First-principles data

Q: What does r2SCAN meta-GGA give for ZrCeCa2P4 [P2/m, No. 10]?
A: The ΔEf is -1.49 eV/atom.